DFT results

compound; space group; theory; bulk modulus [GPa]
intermetallic Ti₅Co₄Cu; #123; PET-OMat-S (machine-learned potential); 146